SevenNet-0 (machine-learned potential) run on ordered IrSnSe₀.₅S₀.₅ (No. 7), (010) biaxial strain, ε = +2.4% finished: strain energy = 8.917 meV/atom, avg. in-plane stress (+ = tension) = 2.915 GPa
GLLB-SC run on B₄P₃As (No. 156) finished: calculated VBM–CBM gap = 1.44 eV